Simulation summary

We ran HSE06 on the (10-11) surface of Pt6Zn8Al [R-3] (11.7 Å film) and found that its calculated energy gap is 0.00 eV.